Simulation summary

At the r2SCAN+rVV10 level, a surface O atom (bonded to Ga and In, and to Ta of the adsorbate; 0.4 Å below the adsorbate-free surface's top heavy atom) beside the adsorbed product of the step O-Ta(NMe2)4* + H2O → O-Ta(NMe2)3(OH)* + HNMe2 (earlier: Ta(NMe2)5 binds at O-H and loses NMe2 as HNMe2) on amorphous InGaZnO₄ surface with OH at an areal density of 6.9 nm⁻² (surface coverage 0.86 nm⁻²) (remark: one small patch, and a learned potential made the glass; the surface is metastable, as it has a lower form; the product may have lower forms) shows an O-Ga bond distance of 1.96 Å, an O-In bond distance of 2.11 Å and a bond length between surface O and adsorbate Ta of 2.04 Å.